Computed values

Formula & Symmetry & System & Theory & Remark & Result \\
\hline
LaScAlN$_{3}$ & P3m1 & - & PBEsol & - & heat of formation -1.35 eV atom⁻¹ \\
InTe & - & ultrathin sheet & PBE & - & minimum optical phonon frequency ω$_{min}$ at the Γ point (imaginary modes negative) 31.51 cm-1 \\
ordered ZrBr$_{1.5}$Cl$_{2.5}$ & P1 & (001) in-plane biaxial strain of +2% & HSE06 & - & calculated minimum direct band gap 4.258 eV \\
ZrW$_{3}$Si$_{4}$ & Pmm2 & - & PBE & doubtful: it includes the strain energy of another functional's geometry & heat of formation -0.12 eV atom⁻¹ \\
BaPbSn$_{2}$O$_{6}$ & Amm2 & (001) in-plane biaxial strain of -0.5% & PBEsol & without LO-TO splitting & ω$_{max}$(Γ) 707 cm-1 \\
Ga$_{2}$NP & P$\bar{4}$m2 & -2.4% uniaxial strain parallel to [100] & optB88-vdW & - & average volume per atom 15.7 A^3/atom \\
ordered ScIn$_{0.5}$Al$_{0.5}$O$_{3}$ & P$\bar{6}$m2 & - & LDA & - & calculated band gap E$_{g}$ 2.42 eV \\
HfSSe & C2/m & - & r2SCAN+rVV10 & - & average volume per atom 23.9 A^3/atom \\